Crystal	System	Functional	Remark	Result
amorphous InGaZnO4 of low density (5.24 g/cm³)	O atom (bonded to 1 In, 1 Ga and 1 Zn; 2.63 Å from the defect) at interstitial H (charge -1; as H on metal; nearest metals Zn at 1.6 Å, Zn at 1.7 Å, Ga at 3.0 Å, In at 3.1 Å and Zn at 3.1 Å)	r2SCAN meta-GGA	not checked against measurements; a learned potential made the glass; usually not the lowest form at this charge; includes a lasting rearrangement of the glass; without the cell's charged background, about 0.2 eV higher per unit of positive charge; with the core hole its sign may differ	O 1s BE shift (initial state only) vs. mean O BE of the defect-free film -0.36 eV; initial-state O 1s core-level binding energy shift relative to the same atom in the defect-free structure -0.27 eV
(111) surface of silicon with one H atop every top-layer Si atom	etch step (*Si)GeCl3 + HF(g) → *SiH + GeCl3F(g) (HF breaking the last Ge-Si back bond), A = 1.15 nm² per surface cell	transition-state theory on r2SCAN+rVV10	this method missed its lab check on barriers	log10 r (r in s⁻¹ per free site) from the gas phase at 1 Torr, 25 °C -29.3; log10 r (r in s⁻¹ per free site) from the gas phase at 1 Torr, 250 °C -15.5; log10 r (r in s⁻¹ per free site) from the gas phase at 1 Torr, 600 °C -8.1; log10 of the first-order rate constant in s⁻¹ for reaction of the adsorbed reactant at 25 °C -24.3; log10 of the first-order rate constant in s⁻¹ for reaction of the adsorbed reactant at 250 °C -8.9